DFT results

- orthorhombic silicon(IV) sulfide (Ibam, No. 72): CAM-B3LYP computed band gap 6.83 eV
- ordered Ge₀.₅Si₀.₅O₂ (Cmmm, No. 65), at a pressure of 8 GPa: HSEsol computed band gap 5.59 eV
- I₄KRb₂Tl (P2/m, No. 10), ε_[100] = -2.4%, uniaxial: DFT (r2SCAN) volume 47.1 Å³/atom
- CF₂Sc₂ MXene, at the lattice parameters of In₂CF₂: DFT (PBEsol) (remark: without LO-TO splitting) highest zone-center phonon frequency 529 cm-1
- Cd₄SnTe₅ (R3̄m, No. 166): r2SCAN+rVV10 volume 28.3 Å³/atom
- Au₄HfSc (P4/mmm, No. 123): hybrid DFT (HSE06) (remark: without LO-TO splitting) highest zone-center phonon frequency 237 cm-1
- Au10InSn (C2/m): DFT (r2SCAN) density of states within about 0.4 eV of the Fermi level 0.290 states/eV per atom
- layered LiCoO2 (R-3m), +3.6% uniaxial strain along [1-100]: DFT (r2SCAN) energy relative to the unstrained cell 11.07 meV/atom, uniaxial stress, positive in tension 12.32 GPa